DFT results

- rutile GeO<sub>2</sub> [P4<sub>2</sub>/mnm, #136], substitutional ruthenium on the germanium site (RuGe), charge +1, spin 3/2, about D2h symmetry, nucleus: Ge with 6 O at 1.85 to 1.91 Å, 2.93 Å from the atom with the most spin, mean of 2 alike: r2SCAN on HSE06 geometries e²qQ/h of ⁷³Ge 12.7 MHz, spin-up minus spin-down electron count in the atom's Voronoi cell 0.012 electrons